Computed values

* Co_W + H adatom pair in a suspended 2H-WSe2 monolayer: rev-vdW-DF2 most stable charge with Fermi level in mid gap 0.00 e
* single P-for-S substitution in a freestanding 2H-MoS2 monolayer strained in plane to εxx = εyy = −2%: hybrid DFT (HSE06) most stable charge with Fermi level in mid gap -1 e, highest stable charge 0.00 e, lowest stable charge -1 e